Crystal; Space group; System; Functional; Bulk modulus B0 [GPa]
TiTaRh5Pt; Pmm2, orthorhombic; -; HSE; 282
ZrPd2O6; P-31m; -; DFT-LDA; 230
La2Sb2Te3; R-3m, rhombohedral; -; rVV10; 30
Zr3N; P6322, hexagonal; in the unit cell of Zr3O; r²SCAN; 151